Simulation summary

BaMgPt2Al(1 0 0) surface in I-4m2, film thickness 8.6 Å / r2SCAN / surface energy σ: 0.97 J/m²
CaSn2Bi2(10-11) surface in R-3m, film thickness 11.6 Å / PBEsol / surface energy σ: 0.78 J/m²
Ti3MoN2(1 1 0) surface in C2/m, film thickness 11.3 Å / PBEsol / surface energy σ: 2.75 J/m²
NbRh2Zn(1 0 0) surface in I4/mmm, film thickness 6.1 Å / PBEsol / surface energy σ: 2.56 J/m²
SrIn5(1 0 0) surface in Cmmm, film thickness 4.7 Å / HSE06 (remark: doubtful: it includes the strain energy of another functional's geometry) / surface energy σ: 0.52 J/m²
Sc3Zn2In(1 1 0) surface in P4/mmm, film thickness 11.7 Å / HSE06 (remark: doubtful: it includes the strain energy of another functional's geometry) / surface energy σ: 1.33 J/m²
ScInS2 in P63/mmc, (11-20) surface, 3.7 Å film / HSEsol (remark: doubtful: it includes the strain energy of another functional's geometry) / surface energy σ: 0.50 J/m²
Nb2Rh(1 0 0) surface in I4/mcm, film thickness 6.2 Å / r2SCAN / surface energy σ: 2.52 J/m²
BaRh4Sn6(0 0 1) surface in I-42m, film thickness 9.6 Å / PET-OMAD-S (machine-learned potential) / surface energy σ: 0.93 J/m²
Cs2VF4(1 0 0) surface in I4/mmm, film thickness 4.2 Å / HSE03 (remark: not the ground state; doubtful: it includes the strain energy of another functional's geometry) / surface energy σ: 0.30 J/m²
NaRaIrH6(1 1 0) surface in F-43m, film thickness 8.4 Å / r2SCAN+rVV10+SOC (remark: doubtful: the cells may differ in a second way, such as a distortion that only some of them made, so their differences needn't come from the stated change) / surface energy σ: 0.51 J/m²
LaNiCu2 in R3m, (11-20) surface, 6.2 Å film / LDA (remark: doubtful: it includes the strain energy of another functional's geometry) / surface energy σ: 1.55 J/m²